DFT results

a shorted capacitor of wurtzite Al0.67Sc0.33N (0001) between Pt(111) electrodes, 8 cation planes thick, ordered alloy with zigzag chains of the rarer cation, fcc Pt strained to fit the film, single domain, with 1 N added for each outermost cation at its top interface, polarized toward the top interface; RPBE on r²SCAN+rVV10 geometries (remark: not checked against measurements); through-thickness electric field in the film (positive along P, negative against it): -0.2 MV/cm
amorphous oxide of In and Ga in the atomic ratio 1:5, Ga atom (bonded to 4 O; 3.73 Å from the defect) at an O vacancy (charge +2; the missing O was bonded to 3 Ga; nearest metals Ga at 1.7 Å, Ga at 2.1 Å, Ga at 2.2 Å, Ga at 2.4 Å and Ga at 3.2 Å); HSE06 on r²SCAN geometries (remark: such values missed their lab check; a learned potential made the glass); quadrupole interaction constant C_Q of the ⁷¹Ga nucleus: -12.3 MHz
gas-phase dissociation SiMe2⁻ → SiMe⁻ + CH3; ωB97M-V//ωB97X-D3(BJ) (remark: not checked against measurements); dissociation energy at 0 K: 2.84 eV
a 5-layer stack of WSe2 in AbA CaC AcA CaC AbA stacking, sites lettered from the bottom, anions in capitals; r²SCAN+rVV10 (remark: not checked against measurements); electrostatic potential offset of layer 5 relative to layer 4 (averaged over each layer's atoms, layers labelled from the bottom): -53.8 mV; interlayer electron transfer from layer 4 up to layer 5: 1.49 ×10¹² cm⁻²
zinc-blende SiGe (F-43m, No. 216), (V_{Si} + C_{Si}) complex, ordered alloy, total magnetic moment 1 μB for q = -1 and 0 μB for q = -2; DD-r²SCAN (remark: the spin is unsure; the same atoms are lower as another defect; a lower electronic state was found; from an extrapolated curve; such barriers missed their lab check, and real ones can be far lower); classical barrier to electron trapping by the defect in charge state -1, from configuration-coordinate curves: 0.01 eV
non-crystalline In–Ga–Zn oxide with [In]:[Ga]:[Zn] = 1:3:6, Zn atom (bonded to 3 O and 1 H; to 4 O without the defect; 1.88 Å from the defect) at an O vacancy holding one H (charge -1; as H on metal; the missing O was bonded to 1 Ga and 3 Zn; nearest metals Ga at 1.8 Å, Zn at 1.9 Å, Zn at 2.2 Å, Zn at 2.6 Å and Zn at 3.3 Å); LAK on r²SCAN geometries (remark: such values missed their lab check; a learned potential made the glass; metals trap two of the electrons, and in HSE06 such forms are almost never as stable as charge +1; the sign means little, as η is near 1); nuclear quadrupole coupling constant C_Q of ⁶⁷Zn: -22.7 MHz
amorphous WO3 with 4.1 OH/nm² (model of the native oxide on W), reaction O-H* + HfCp2Me2 → O-Hf(C5H5)2Me* + CH4 (HfCp2Me2 = bis(cyclopentadienyl)dimethylhafnium), at a gas pressure of 10 Pa, in a 1.46 nm² simulation cell; transition-state theory on r²SCAN+rVV10 (remark: this method missed its lab check on sticking probabilities; a lower path may exist; one patch of a glass that a learned potential made); Arrhenius activation energy for reaction from the adsorbed state (250 °C): 0.06 eV; log₁₀ of the Arrhenius prefactor for the surface reaction starting from the adsorbed state, in s⁻¹, at 250 °C: 11.9; log10[k(250 °C)/s⁻¹] for the adsorbed precursor state reacting: 11.3; lg(k_rev/s⁻¹), T = 250 °C: -10.9; log10 γ (γ = reaction probability per collision) at 250 °C: 0.0
CH3F adsorbed on the Si-terminated C54 TiSi2(111) surface; rev-vdW-DF2; adsorption-induced change in zero-point energy: 0.02 eV; Bader charge on the adsorbate (net): -0.04 e; ΔΦ_ads at an area of 1.36 nm² per adsorbate: -0.18 eV; maximum harmonic vibrational wavenumber of the adsorbate: 3027 cm⁻¹
IGZO (P2/m, No. 10), point defect Cr_{Ga}, cation-ordered structure, total magnetic moment 2 μB for q = +1 and 3 μB for q = 0; DFT-r2SCAN (remark: such barriers missed their lab check, and real ones can be far lower); classical barrier to electron trapping by the defect in charge state +1, from configuration-coordinate curves: 0.14 eV
cyclo[C(CHCH3)CHCHCHCH] adsorbed on Si-terminated CoSi2(111) precovered with 16.1 Si per nm², slab area 1.49 × 10⁻¹⁴ cm² per cell; rev-vdW-DF2 (remark: this method missed its lab check on clean surfaces); adsorption energy (negative values indicate binding): -2.03 eV
gas-phase dissociative ionization e⁻ + InMe2(dmp) → InMe(dmp) + CH3⁺ + 2 e⁻, dmp: 3-dimethylaminopropyl; PBE0-D3(BJ)//ωB97X-D3(BJ) (remark: not checked against measurements); 0 K thermochemical limit for the reaction: 12.70 eV
decomposition of adsorbed CCC to adsorbed C2 and adsorbed atomic carbon on Si-terminated Mo3Si(110); harmonic transition-state theory on RPBE//rev-vdW-DF2; log10(k1/s⁻¹), forward step, T = 200 °C: 2.5; log10(k1/s⁻¹), forward step, T = 300 °C: 4.4; log10(k1/s⁻¹), forward step, T = 400 °C: 5.8; log10(k_rev/s⁻¹) at 300 °C, per site at unit coverages: 6.4
individual Na atom on a free-standing 1H-MoS2 monolayer in which O occupies one S site of the upper S plane, adsorption site on approach from below; r²SCAN+rVV10 (remark: the spin state depends on the k-mesh); Hirshfeld-partitioned spin magnetization on Na: 0.00 μ_B; net magnetic moment (spin): 1 μ_B
GaMe3 adsorbed on amorphous SiO2 with 2.1 OSiMe3 and 2.1 OH per nm², coverage 0.69 per nm², intact; r²SCAN+rVV10 (remark: distant slab atoms move, so it may depend on the cell's size; one small patch, and a learned potential made the glass; the surface is metastable, as it has a lower form); shortest Ga_ads–O_surf bond distance: 2.23 Å; largest Ga-C bond length change upon adsorption: 0.020 Å
non-crystalline In–Ga–Zn oxide with [In]:[Ga]:[Zn] = 10:1:1, O atom (bonded to 4 In; 2.93 Å from the defect) at interstitial H (charge -1; as a hydroxyl; nearest metals Zn at 2.3 Å, Ga at 2.4 Å, In at 2.6 Å, In at 2.6 Å and In at 2.9 Å); DFT-r2SCAN (remark: not checked against measurements; a learned potential made the glass; it may ionize in a larger cell; metals trap two of the electrons, and in HSE06 such forms are almost never as stable as charge +1; includes a lasting rearrangement of the glass; without the cell's charged background, about 0.2 eV higher per unit of positive charge; with the core hole its sign may differ); initial-state oxygen 1s core-electron binding energy minus its mean value in the film without defects: -0.04 eV; ΔEB(O 1s, initial state) with respect to the same site in the defect-free cell: 0.12 eV
[Fe(NH2OH)(H2O)5]³⁺(aq) + NH2OH(aq) ⇌ [Fe(NH2OH)2(H2O)4]³⁺(aq) + H2O, ligand, in any protonation state: hydroxylamine; ωB97M-V/C-PCM//B3LYP-D4 with no outer waters (remark: the same calculation in ωB97M-V/SMD missed its lab check); log10 of the association constant at 25 °C: 7.9
wurtzite AlN with Y on 8.33% of the cation sites, (0001) film at 0% biaxial strain, one quasi-random Al44Y4N48 cell; DFT-r2SCAN (remark: not checked against measurements); stiffened longitudinal acoustic velocity along c: 10.12 km/s
the reaction CH2CHCH* → C2H2* + CH2* on Cu(111); harmonic transition-state theory on r²SCAN+rVV10//rev-vdW-DF2 (remark: the same calculation in rev-vdW-DF2 missed its lab check on barriers); log10(k1/s⁻¹), forward step, T = 200 °C: -2.0; log10(k1/s⁻¹), forward step, T = 300 °C: 0.6; log10(k1/s⁻¹), forward step, T = 400 °C: 2.5; log10(k_rev/s⁻¹) at 300 °C, per site at unit coverages: 6.8
bare Ru(0001), reaction Ru(EtCp)(dmpd) → C14H19Ru* + H* (by C-H scission; Ru(EtCp)(dmpd) = (2,4-dimethylpentadienyl)(ethylcyclopentadienyl)ruthenium) at a full inhibitor layer of butylphosphonic acid (bound by BuPO3H2 → PC4H10O3* + ½ H2; 5.7 per nm²), 1.57 nm² cell; optB88-vdW//r²SCAN+rVV10 (remark: not checked against measurements; a surface atom is drawn up, over an unknown barrier; from a constrained structure, not a true saddle; the reference layer relaxed to a lower form); ΔETS (vs. separated reactants): 6.83 eV; surface reaction barrier starting from the adsorbed state: 7.62 eV; shift of the transition-state energy by the inhibitor, inhibited less uninhibited surface, each at its best site: 7.88 eV
*CH2NCH → *CH2NC + *H on the Ni/Si-terminated NiSi(111) facet; RPBE//rev-vdW-DF2 (remark: not checked against measurements); reaction energy relative to isolated adsorbed species, without coadsorbate interactions: 0.12 eV
β-silicon nitride, point defect P_{N}, N sublattice position coordinated by 3 Si atoms, mean separation 1.74 Å, total spin magnetization 1 μB (charge state -1), 0 μB (charge state -2), metastable state of the -2 defect; DFT-HSE06 (remark: one charge is never the lowest (negative U)); mass-weighted atomic displacement between the relaxed -1 and -2 charge states: 2.62 amu^½ Å; peak atomic displacement for the -1/-2 charge-state pair: 0.26 Å
Ta (Im-3m), Fe on Ta's site at the coherent twin boundary on (112), after sliding sideways from the ideal structure; DFT-r2SCAN; Bader charge of Fe at the site nearest the fault plane: -0.58 e; dNN(Fe), site closest to fault plane: 2.752 Å; net atomic charge of Fe from Bader analysis, far from the fault: -0.70 e; nearest-neighbor distance of Fe far from the fault: 2.775 Å; relaxation volume far from the fault: -6.9 Å³
gas-phase electron-impact dissociative ionization Si(O)HBr + e⁻ → H⁺ + SiOBr + 2e⁻; PBE0-D3(BJ)//ωB97X-D3(BJ) (remark: not checked against measurements); 0 K thermochemical limit for the reaction: 16.94 eV
wurtzite-type ZnO, (0001) film, biaxial in-plane strain of -2%; DFT-PBEsol (remark: not checked against measurements); ε⊥(0) relative to c at fixed strain: 9.74; static k value along c at fixed strain: 10.45
GaLa3 (Pm-3m, No. 221); PBEsol + Boltzmann transport with electron-phonon scattering (remark: the same calculation in r2SCAN missed its lab check on Hall coefficients for a constant mean free path; the lattice has imaginary phonons at 295 K in one or more functionals; the mean free path is too short for Boltzmann transport to be reliable; the phonons aren't converged); normal Hall coefficient at 295 K (low field, negative for n-type conduction): -0.675 ×10⁻¹⁰ m³/C; 295 K carrier Hall mobility (phonon scattering only): 0.57 cm² V⁻¹ s⁻¹
amorphous In-Ga-Zn oxide (In:Ga:Zn = 1:3:2), Zn atom (neighbours O at 1.89, 1.97, 2.00 and 2.01 Å; nearest metal In at 2.94 Å), defect-free, quenched sample 1; DFT-r2SCAN (remark: not checked against measurements; a learned potential made the glass); initial-state zinc 1s core-electron binding energy minus its mean value in the film without defects: -0.17 eV
gas-phase dissociative electron attachment e⁻ + Si(vinyl)F3 → SiF3 + C2H3⁻; r²SCAN-D4//ωB97X-D3(BJ) (remark: not checked against measurements); 0 K thermochemical limit for the reaction: 3.83 eV
amorphous TiO2, reaction Ti-O + NH3 → Ti-NH2 + H-O of one molecule with one Ti-O bond, at one 1.92 Å bond picked for a low transition state, with the attacked Ti bonded to 5 O, and the leaving O to 3 Ti at angles of 105° and 114° to the bond; r²SCAN+rVV10 (remark: this method missed its lab check on reaction energies; a learned potential made the glass; other bonds change too; the search is unsure in glasses with a metal; the attacked bond doesn't fully break); reaction Gibbs energy at 25 °C and 1 bar partial pressure of each gas: 0.62 eV; reaction Gibbs energy at 400 °C and 1 bar partial pressure of each gas: 1.29 eV; reaction Gibbs energy at 900 °C and 1 bar partial pressure of each gas: 2.13 eV
gaseous RuCpCl(CO)2, name: dicarbonylchloro(cyclopentadienyl)ruthenium; r²SCAN-D4//ωB97X-D3(BJ) (remark: not checked against measurements); ionisation energy (vertical): 8.08 eV; first adiabatic ionization energy: 7.89 eV; EA (vertical): 0.35 eV; adiabatic electron affinity (EA_a): 1.29 eV; vertical electron detachment energy of the anion: 1.86 eV
Cu2O(100) with a bridging OH density of 5.6 nm⁻², as a model of the native oxide on Cu, (1-ethyl-1,4-cyclohexadiene)(ethylbenzene)ruthenium adsorbed, 1.43 nm² of surface per supercell; transition-state theory on optB88-vdW//r²SCAN+rVV10 (remark: not checked against measurements; crowded by its periodic images); Arrhenius Ea for molecular desorption at 250 °C: 1.13 eV; log10 of the rate coefficient for molecular desorption in s⁻¹ at 150 °C: 5.2; log10 of the rate coefficient for molecular desorption in s⁻¹ at 250 °C: 7.8; log10 of the rate coefficient for molecular desorption in s⁻¹ at 350 °C: 9.5; log10 of the rate coefficient for molecular desorption in s⁻¹ at 450 °C: 10.7
reaction AlH2(acac)* → AlH(acac)* + H* on Al/Rh-terminated RhAl(110), acac: acetylacetonate; optB88-vdW//rev-vdW-DF2 (remark: the same calculation in rev-vdW-DF2 missed its lab check); forward activation barrier from the adsorbed reactant: 0.05 eV; apparent activation barrier, referenced to the gas-phase reactant: -3.02 eV
dissociation step *Al(CH3)2Cl → *Al(CH3)Cl + *CH3 on the (111) facet of Mo; optB88-vdW//rev-vdW-DF2 (remark: this method puts whole depositions too far uphill); reaction energy relative to isolated adsorbed species, without coadsorbate interactions: 0.09 eV